wurtzite GaN (space group P63mc), B on Ga's site next to In on Ga's site, charge +1, spin 1/2, about C1 symmetry, nucleus: In with 4 N at 2.09 to 2.16 Å, part of the defect, 3.83 Å from the atom with the most spin / DD-PBE0 on HSE06 geometries / indium-115 quadrupole coupling constant eQV_zz/h: 88.3 MHz / atomic spin population (Voronoi partitioning): 0.000 electrons
α-quartz SiO2 (space group P3221), Al on Si's site next to interstitial F, in its lowest form at each charge / DD-r²SCAN (remark: the pair may not be bound; not checked against measurements) / trap level Et − Ev (1-/2-): 5.28 eV / pressure coefficient of the (-1/-2) charge transition level with respect to the valence band edge: 21 meV/GPa / pressure dependence of the (-1/-2) level depth below EC, d(EC − ET)/dP: 108 meV/GPa
hexagonal tantalum diboride (space group P6/mmm, #191), Zr_Ta / PBEsol on r²SCAN geometries (remark: not checked against measurements) / solution energy of Zr relative to bulk Zr and bulk Ta: -1.20 eV
amorphous phase of In-Ga-Zn-O with 2:3:1 cation stoichiometry, O atom (bonded to 1 In, 2 Ga and 1 Zn at 1.88 to 2.54 Å), defect-free, melt-quenched sample 7 / LAK on r²SCAN geometries (remark: such values missed their lab check; a learned potential made the glass) / ¹⁷O quadrupole coupling C_Q (eQV_zz/h): -1.89 MHz
a-InGaZnO4 (cooling rate 3 K/ps), Ga atom (neighbours O at 1.81, 1.84, 1.85 and 1.91 Å; nearest metal In at 3.10 Å; 2.43 Å from the defect) at interstitial H (charge +1; as a hydroxyl; nearest metals Ga at 2.4 Å, Zn at 2.5 Å, In at 2.9 Å, Zn at 3.0 Å and Ga at 3.3 Å) / r²SCAN ΔSCF (remark: not checked against measurements; a learned potential made the glass; without the cell's charged background, about 0.2 eV higher per unit of positive charge) / EB(Ga 2p) − ⟨EB(Ga 2p, defect-free film)⟩: 0.49 eV
zinc monoxide, N_O–Ag_Zn center, charge 0, spin 1, about C1 symmetry, nucleus: Ag with 1 N at 2.02 Å and 3 O at 2.15 to 2.25 Å, part of the defect, 2.02 Å from the atom with the most spin / DFT-HSE06 (remark: transition-metal guests' couplings missed their lab check; the ground state is unsure; rough, as it's sensitive to the k-mesh; the orbital term is left out, and may be large) / silver-107 anisotropic hyperfine interaction parameter b (with A∥ = a + 2b): -18.3 MHz
sinoite (disilicon dinitride oxide), C_N–C_N center, charge 0, spin 1, about C1 symmetry, nucleus: Si with 1 O at 1.62 Å, 1 N at 1.72 Å and 2 C at 1.81 to 1.82 Å, 1.82 Å from the atom with the most spin / PBEsol on HSE06 geometries (remark: the isotropic part lacks core polarization) / ²⁹Si a_iso: 25.0 MHz / anisotropic part b of the silicon-29 hyperfine interaction (where A∥ = a + 2b): -0.97 MHz
m-zirconium oxide, Nb_Zr–Ga_Zr center, charge +1, spin 1/2, about C1 symmetry, nucleus: Nb with 7 O at 1.93 to 2.31 Å, part of the defect, 4.1 Å from the atom with the most spin / DFT-HSE06 (remark: transition-metal guests' couplings missed their lab check; a lower, rearranged state exists) / smallest-magnitude principal value of the ⁹³Nb hyperfine tensor: 0.38 MHz / intermediate-magnitude principal value of the ⁹³Nb hyperfine tensor: 0.56 MHz / largest-magnitude ⁹³Nb A-tensor eigenvalue: 1.51 MHz / core contribution to the ⁹³Nb Fermi contact term: 0.03 MHz
gaseous Yb2(C5H5)4(NH2)2, from the crystal with space group I222 / rev-vdW-DF2 / dipole moment magnitude: 0.01 D / lowest normal-mode frequency (harmonic): 26 cm-1 / average ytterbium–carbon bond length: 2.613 Å / average ytterbium–nitrogen bond length: 2.313 Å / mean bridged Yb-Yb distance: 3.504 Å
zinc blende ZnS, V_S–Ag_Zn center, most favourable atomic arrangement for each defect charge / DFT-r2SCAN (remark: not checked against measurements) / relaxation volume in charge state +1 with the Fermi level at the valence band maximum: 21.1 Å^3 / defect relaxation volume in charge state +1 at EF = E_CBM: 30.5 Å^3 / strain derivative of the defect formation energy, dE_f/dε, for biaxial tension in the (001) plane, q = +1, EF at the VBM: -83 meV/% / dE_f/dε for uniaxial stress ∥ [110] (ε > 0 in tension, q = +1, EF = E_VBM, min. over orientations): -58 meV/% / formation energy change per unit tensile strain under [110] uniaxial stress, highest value over orientations, q = +1, EF at the valence band maximum: -28 meV/%
cubic carborundum (space group F-43m, #216), substitutional P on the C site at the C-core 90° Shockley partial, Burgers vector 1/6⟨112⟩, line along ⟨110⟩, glide plane (111), core structure: glide set, with the double-period reconstruction, one defect per 12.3 Å of line / DFT-r2SCAN (remark: this method missed its lab check in Si) / defect–dislocation binding energy at EF = EV + 0.52 eV, positive for attraction: 1.78 eV / defect–dislocation binding energy at EF = EV + 1.72 eV, positive for attraction: 1.78 eV
rutile GeO2 (space group P42/mnm), Ru on Ge's site, charge +1, spin 3/2, about D2h symmetry / PBEsol on HSE06 geometries (remark: not a gapped ground state in this method) / integrated spin density summed over all Ge sites: 0.05 electrons / integrated spin density summed over all O sites: 1.14 electrons / integrated spin density summed over all Ru sites: 1.81 electrons
gaseous SeCl(NiPr2), name: chloro(diisopropylamido)selenium / G0W0@ωB97X-D3(BJ)//ωB97X-D3(BJ) / electron binding energy of occupied level 7, numbered downward from the highest with degenerate levels taken together: 12.5 eV / electron binding energy of occupied level 8, numbered downward from the highest with degenerate levels taken together: 13.2 eV / electron binding energy of occupied level 9, numbered downward from the highest with degenerate levels taken together: 13.9 eV / electron binding energy of occupied level 10, numbered downward from the highest with degenerate levels taken together: 14.4 eV / electron binding energy of occupied level 11, numbered downward from the highest with degenerate levels taken together: 15.1 eV / electron binding energy of occupied level 12, numbered downward from the highest with degenerate levels taken together: 16.0 eV
As2Se3 in non-crystalline form, one triplet O2 molecule, lowest-energy interstitial site of one cell, centre 2.81 Å from the nearest pristine host atom, shortest contact with the host O···Se 3.37 Å, static configuration / r²SCAN+rVV10 (remark: a learned potential made the glass; the search can miss sites where the gas takes an electron or reacts) / QTAIM charge of the molecule: -0.06 e / fraction of the gas-phase spin moment remaining localized on the molecule: 0.99 / bond length of the molecule: 1.228 Å / displacement of the most displaced atom of the amorphous host: 2.70 Å / strain energy stored in the glass: 0.08 eV / deformation energy E_def remaining after guest removal: 0.07 eV
SnO2 (space group P42/mnm), rutile-type structure, in tension along [110], other stresses relaxed / DFT-r2SCAN (remark: past the first instability in r2SCAN) / Sn-O bond length (most elongated bond of this type) under a tensile strain of 10%: 2.306 Å / Sn-O bond length (most elongated bond of this type) under a tensile strain of 12.5%: 2.384 Å / Sn-O bond length (most elongated bond of this type) under a tensile strain of 15%: 2.467 Å / Sn-O bond length (most elongated bond of this type) under a tensile strain of 17.5%: 2.556 Å / Sn-O bond length (most elongated bond of this type) under a tensile strain of 20%: 2.644 Å
the aqueous cleavage of the Si-O bond of Si(OH)3-OC(O)CH3 (a cluster model of deposited SiO2) by HF with H3O⁺, 3 further explicit waters, etchant at 1 mol/L, its parts already together, associative path / r²SCAN-D4/SMD//B3LYP-D4 (remark: this method missed its lab check; in ωB97M-V/SMD it lies below a neighboring minimum, so is no barrier from that side) / G_rel(TS2) at 25 °C (Si–O bond rupture, isolated reactants = 0): 6.7 kJ mol⁻¹
uncovered β-Ga2O3 (010) surface, ordered monolayer of the amine C8H19N (R-NH2 → RNH2*, R = octyl), 1.46 molecules per square nanometre, with 1 in the computational cell / rev-vdW-DF2 (remark: this kind of calculation missed its lab check) / monolayer thickness (top atom of the uncoated surface to top atom of the molecules, excluding H): 3.3 Å
orthorhombic hafnium dioxide (space group Pca21, #29), Ti_Hf–Al_Hf center, charge 0, spin 1/2, about C1 symmetry, nucleus: Ti with 7 O at 1.84 to 2.70 Å, part of the defect, 2.7 Å from the atom with the most spin / DD-PBE0 on HSE06 geometries (remark: a lower, rearranged state exists; the electron may be partly the host's own) / atomic spin population (Voronoi partitioning): -0.005 electrons
gaseous Ti(CH3CH(CH3)O)3(HCOO) / ωB97X-D3(BJ) / magnitude of the dipole moment: 1.84 D
diffusion of the O interstitial or interstitialcy along the Σ3 (112)[1-10] symmetric tilt grain boundary in rock-salt TiN / RPBE (remark: not checked against measurements) / ΔEm ([1-10]): 2.02 eV / ΔEm ([11-1]): 3.80 eV / lowest-direction migration energy relative to bulk: 1.14 eV / migration barrier in the easiest direction minus the bulk's, plus the segregation energy: -4.01 eV
rhombohedral YOF (space group R-3m), vanadium (V, which isn't a vacancy) on Y's site, with the pure elements as reservoirs / DFT-HSE06 (remark: a hybrid suits this metal reservoir poorly; not checked against measurements) / formation energy with the Fermi level at midgap: 3.67 eV / q minimizing the formation energy E_f(q) at EF = Eg/2 above the VBM: 0.00 e / formation energy E_f of the defect with charge +2 for a Fermi level at the top of the valence band: -1.66 eV / formation energy E_f of the defect with charge +1 for a Fermi level at the top of the valence band: 0.60 eV / formation energy E_f of the defect with charge 0 for a Fermi level at the top of the valence band: 3.67 eV / formation energy E_f of the defect with charge -1 for a Fermi level at the top of the valence band: 8.50 eV
solid Fe(C5H4Cl)(C5H5) (C5H4Cl has SMILES Clc1cc[cH-]c1), molecular solid, space group P21/c, 8 f.u. per primitive cell, ordered approximation to the disordered crystal / PBE0-D4//rev-vdW-DF2 (remark: the same calculation in rev-vdW-DF2 missed its lab check on differences between like compounds) / electronic sublimation energy (no vibrational corrections): 77.8 kJ mol⁻¹ / Δ_subH at 298 K (approximated by static Δ_subE − 2RT): 72.8 kJ mol⁻¹ / D4 term of the sublimation energy excluding zero-point and thermal effects: 83.2 kJ mol⁻¹
heavily Te-doped GaAlAs2 (P-4m2) with 3.12% substitution on the As sublattice (6.8×10²⁰ cm⁻³), ordered alloy supercell, periodic charge-neutral doping, pristine r2SCAN lattice constants, SOC not included / LAK on r²SCAN geometries (remark: not checked against measurements) / Ω_cell × rms electron–dopant matrix element Mkk′ for k and k′ 1.11 Å⁻¹ apart at 0.00 eV from the band edge: 16 eV Å³
molybdenum (110) (clean starting surface, added sulfur coverage 14.3 nm⁻²), recoil ejection of S from the surface, 6.231 eV S recoil perpendicular to and away from the surface, outermost site, 1 S–Mo surface bond, cell area 0.84 nm², 0 K, one run / r²SCAN molecular dynamics / restoring force on S at 127.18 fs: 0.22 eV/Å